Simulation summary

PrRhSi<sub>2</sub> (001) surface (Cmcm), outermost layer PrRhSi<sub>2</sub>, subsurface PrRhSi<sub>2</sub>
functional: r²SCAN
tensile surface stress τ averaged over in-plane directions: 2.1 N/m

hafnium tetraiodide (HfI<sub>4</sub>) (C2/c), tellurium dopant on an iodine site (Te<sub>I</sub>), 8f position, fractional coordinates 0.17, 0.12, 0.37, synthesis conditions most favouring the defect
functional: r2SCAN+rVV10 with HSE06 band edges
ΔH<sub>f</sub> (E<sub>F</sub> = E<sub>VBM</sub> + E<sub>g</sub>/2): 1.24 eV

PdAg<sub>2</sub>S (Cmcm)
functional: r²SCAN
atomic volume: 17 A^3/atom

Ca<sub>5</sub>Si<sub>2</sub>N<sub>6</sub> (C2/m), calcium vacancy (V<sub>Ca</sub>), Wyckoff position 4h (0, 0.24, 0.5), at the chemical potential limit most favourable to the defect
functional: r2SCAN with HSE06 band edges
formation energy in the +4 charge state with the Fermi level at the valence band maximum: 3.07 eV
formation energy in the -1 charge state with the Fermi level at the valence band maximum: 4.38 eV
formation energy in the -2 charge state with the Fermi level at the valence band maximum: 5.27 eV

Ba<sub>2</sub>CoB<sub>6</sub>O<sub>12</sub> (01-12) surface (R-3), outermost layer O (out of BO), subsurface Ba, B (out of BO) and O, from the bulk band edges
functional: r2SCAN+U
valence band maximum below the vacuum level: 5.8 eV

chalcostibite CuSbS2 (Pnma), Sb on Cu's site
functional: HSE
remark: further charges may be stable
E(+2/0) - E<sub>VBM</sub>: 0.84 eV
E<sub>CBM</sub> - E(+2/0): 0.77 eV

NaPrO<sub>2</sub> (I4<sub>1</sub>/amd), praseodymium vacancy (V<sub>Pr</sub>)
functional: r2SCAN with HSE06 band edges
number of unpaired spins in the -1 charge state (4f electrons not counted): 0.00
number of unpaired spins in the -2 charge state (4f electrons not counted): 1
number of unpaired spins in the -3 charge state (4f electrons not counted): 0.00

V<sub>5</sub>Ge<sub>3</sub> (10-10) surface (P6<sub>3</sub>/mcm), outermost layer Ge, subsurface V
functional: r²SCAN
local magnetic moment of the topmost V atoms: 1.30 μ_B

LaInS<sub>3</sub> (Pnma), tin dopant on an indium site (Sn<sub>In</sub>)
functional: DD-RSH-CAM
remark: further charges may be stable
E(+1/-1) - E<sub>VBM</sub>: 1.58 eV
E<sub>CBM</sub> - E(+1/-1): 0.38 eV

La<sub>3</sub>Mo<sub>4</sub>O<sub>16</sub>F (P-1), molybdenum-on-lanthanum antisite (Mo<sub>La</sub>), Wyckoff position 2i (0.28, 0.66, 0.11)
functional: r2SCAN with HSE06 band edges
number of unpaired spins in charge state +3: 0.00
number of unpaired spins in charge state +2: 1
number of unpaired spins in charge state +1: 2
number of unpaired spins in charge state 0: 3
number of unpaired spins in charge state -1: 2
number of unpaired spins in charge state -3: 2

Ni<sub>0.5</sub>Fe<sub>0.5</sub>CO<sub>3</sub> (R-3c), randomly substituted solid solution
functional: r2SCAN+U
atomic volume: 9 A^3/atom

MgZn<sub>2</sub>N<sub>2</sub> (P-3m1), neutral magnesium vacancy (V<sub>Mg</sub>), Mg-rich chemical potentials
functional: r²SCAN
formation enthalpy: 2.7 eV

Mg<sub>5</sub>ZrPd<sub>6</sub> (001) surface (Immm), outermost layer Mg<sub>2</sub>Pd<sub>2</sub>, subsurface MgZrPd<sub>2</sub>
functional: r²SCAN
outward relaxation of surface Pd atoms relative to the slab center: -0.14 Å
outward relaxation of surface Mg atoms relative to the slab center: 0.07 Å

alpha-zirconium monosilicide (Pnma), isolated As solute atom
functional: r²SCAN
remark: it replaces Si
E<sub>sol</sub> at the solubility limit: 0.86 eV
ΔV on adding the solute: 1.8 Å³ per solute atom

gadolinium scandate (GdScO<sub>3</sub>) (P6<sub>3</sub>/mmc), (10-11) face, outermost layer a half-occupied layer of Gd, subsurface 2 O
functional: r²SCAN
γ<sub>surf</sub>: 1.3 J/m²

Zr<sub>0.375</sub>Hf<sub>0.625</sub>O<sub>2</sub> (P2<sub>1</sub>/c), randomly substituted solid solution
functional: r²SCAN
average Zr–O nearest-neighbor distance: 2.16 Å
average Hf–O nearest-neighbor distance: 2.15 Å